{"compound": "a-Al2O3 with an OH site density of 7.2 sites/nm²", "system": "reaction [C4H10O3P]* + Mo(cht)(CO)3 → [C4H10O3P]Mo(cht)(CO)2* + CO (Mo(cht)(CO)3 = tricarbonyl(cycloheptatriene)molybdenum) at a full inhibitor layer of butylphosphonic acid (bound by BuPO3H2 + OH* → PC4H10O3* + H2O; 5.4 per nm²), 1.11 nm² cell, gas at 10 Pa", "method": "transition-state theory on HSE06-D3(BJ)//r2SCAN+rVV10", "remark": "not checked against measurements; a higher saddle may lie on the way; from a constrained structure, not a true saddle; one patch of a glass that a learned potential made; the reference layer relaxed to a lower form; the slab has a lower form; with estimated vibrations", "log10 of the site-normalized net reaction rate in s⁻¹ at 150 °C, with competing channels neglected": -30.0, "log10 of the site-normalized net reaction rate in s⁻¹ at 250 °C, with competing channels neglected": -24.7, "log10 of the site-normalized net reaction rate in s⁻¹ at 350 °C, with competing channels neglected": -21.0}
{"compound": "α-cristobalite SiO2(101) with 4.9 single silanols per nm²", "system": "band of the rock of CH3 bonded to Si (the lower in wavenumber of 2 such; one mode per cell) at the reacting site after the step O-H* + SiMe2(NMe2)2 → O-SiMe2(NMe2)* + HNMe2, 1.6 nm² cell", "method": "DFT-PBEsol", "remark": "not checked against measurements; the product may have lower forms", "integrated IR absorption intensity per cell, polarised along the surface normal [km/mol]": 1.4}
{"compound": "anatase TiO2", "space_group": "I41/amd", "system": "interstitial Mo", "method": "DFT-HSE06", "remark": "a lower state may be missing; less sure for a partly filled d or f shell; the host's gap is unsure; this method missed its lab check", "transition level ε(5+/4+) measured from the VBM [eV]": 2.63, "transition level ε(5+/4+) measured down from the CBM [eV]": 1.05, "transition level ε(4+/3+) measured from the VBM [eV]": 3.00, "transition level ε(4+/3+) measured down from the CBM [eV]": 0.69, "transition level ε(3+/2+) measured from the VBM [eV]": 3.34, "transition level ε(3+/2+) measured down from the CBM [eV]": 0.34}
{"compound": "gas-phase reaction Zr(MeCp)(OiPr)3 → Zr(MeCp)H(OiPr)2 + Me2CO", "method": "ωB97M(2)//ωB97M-V", "remark": "not checked against measurements; the saddle lies below the separated products", "one-step activation enthalpy at 298 K [kJ mol⁻¹]": 189.5}
{"compound": "AlN(0001) with 3/4 ML NH2 and 1/4 ML NH3 on the top-layer Al atoms", "system": "(cyclopentadienyl)tris(dimethylamido)hafnium adsorbed, 1.00 nm² cell", "method": "transition-state theory on optB88-vdW//r2SCAN+rVV10", "remark": "not checked against measurements; the polar slab has an unscreened field", "Arrhenius activation energy Ea,des for desorption of the intact molecule, T = 250 °C [eV]": 0.89, "150 °C rate constant for desorption as the intact molecule, as log10(k/s⁻¹)": 8.6, "250 °C rate constant for desorption as the intact molecule, as log10(k/s⁻¹)": 10.6, "350 °C rate constant for desorption as the intact molecule, as log10(k/s⁻¹)": 12.0, "450 °C rate constant for desorption as the intact molecule, as log10(k/s⁻¹)": 12.9}
{"compound": "CuAu-I GaAlAs2", "system": "Cr_{Al}, an ordered alloy", "method": "DD-RSH-CAM", "remark": "this method missed its lab check on levels", "ZPL (e⁻ capture at q = 0) [eV]": 1.40, "relaxation energy for electron capture in charge state 0 [eV]": 0.19, "mean phonon energy of the q → q − 1 electron-capture transition with q = 0 [meV]": 28, "Huang–Rhys factor S (lower bound, electron capture, q = 0)": 6.8, "classical activation energy for non-radiative electron capture by a centre of charge 0 [eV]": 1.95, "emission peak energy for radiative electron capture in charge state 0 [eV]": 1.21}
{"compound": "Ti4P3", "space_group": "I-43d", "method": "rev-vdW-DF2", "remark": "not checked against measurements", "enthalpy of formation at 298 K from solid Ti and black phosphorus (harmonic approximation) [eV atom⁻¹]": -1.206}
{"compound": "MoI/β-Mo2N(001) (mixed Mo/N termination)", "method": "rev-vdW-DF2", "remark": "this method missed its lab check", "E_f [reference phases: Mo(s), HI(g), H2(g)] [eV]": -0.52}
{"compound": "rutile TiO2 with 1 Ba for Ti and 2 interstitial H in 16 formula units", "system": "lowest arrangement found, stress-free, space group P1, the ideal rutile cell's axes a ≤ b", "method": "DFT-PBEsol", "remark": "not checked against measurements; the rutile cell is partly reconstructed; the rutile cell can't hold a distortion that may lower it; the cell is polar, so this may be a frozen ferroelectric's response; undoped rutile TiO2 comes out much too soft; includes local shifts around the defects", "ionic polarisation (point-charge model, formal valences) [μC/cm2]": 20.7}
{"compound": "layered hexagonal phase of GaN with a boron cation fraction of 4.17%, constrained to stay flat", "system": "clamped to the wurtzite phase's (0001) plane at -3% biaxial strain, one quasi-random Ga46B2N48 cell", "method": "HSE06 on r2SCAN+rVV10 geometries", "remark": "not checked against measurements", "energy difference from the wurtzite film, E − E_film(wurtzite) [meV per formula unit]": 615.7}
{"compound": "clean Si0.5Ge0.5(100)-p(2×2) with buckled dimers", "system": "surface Ge atom (bonded to 3 Si, and to Si of the adsorbate; 0.5 Å below the adsorbate-free surface's top heavy atom) beside reacted SiHCl3 (split into Cl2HSi (on Ge) and Cl (on Si)), coverage 0.82 per nm²", "method": "r2SCAN ΔSCF on r2SCAN+rVV10 geometries", "remark": "its lab check passed, but had no case like this; one random arrangement of the alloy; a 3p hole stands in for the 3d one; other products may be lower", "Ge 3d5/2 core ionization energy (relative to the vacuum level of the surface with no adsorbate, calibrated using one experimental peak) [eV]": 34.11, "Ge 3d5/2 binding energy shift relative to the substrate peak [eV]": 0.19, "Ge 3d5/2 initial-state shift vs. the substrate line [eV]": 0.08, "final-state relaxation term in BE(Ge 3d5/2) − BE(substrate Ge 3d5/2) [eV]": 0.11}
{"compound": "monoclinic hafnia", "system": "Au_{Hf}, net spin 1 μB at charge 0 and 0 μB at charge -1", "method": "HISS + one-dimensional multiphonon theory with HSE06 coupling", "remark": "one charge is never the lowest (negative U); the host also self-traps holes; from an extrapolated curve; such values missed their lab check badly, and real capture can be far faster", "hole capture cross section by direct multiphonon emission at 300 K for the defect in charge state -1 [cm²]": 1e-14}